Calculations on cubic CdMnIn2F6 (space group Fm-3m) (in the unit cell of In2MnZnF6) with rev-vdW-DF2 yield a largest spin moment on one atom of 4.449 μB.

With DFT-HSE06, we obtain for tetragonal Al6Ga4TaZr (space group I-42m) (remark: doubtful) an energy of mixing from TaGa2Al3 and ZrGa2Al3 in the P-4m2 structure of 5.156 meV/atom.

With DFT-PBEsol, we obtain for Sr2Al3Ge (space group Pmm2) a resistivity at 300 K of 45.8 μΩ cm.

Calculations on alpha-GaAgO2 (space group R-3m) (+2.25% shear, axes [1-100] and [11-20]) with DFT-PBEsol yield an energy relative to the unstrained cell of 1.460 meV/atom and a shear stress of 1.743 GPa.